Within PBE, ScCu3(100) (#139) (thickness t = 5.9 Å) is found to have a work function of 3.81 eV.
Within r²SCAN, BeCdSn2P4 (#82) is found to have a lattice constant a of 5.641 Å and a lattice constant c of 11.34 Å.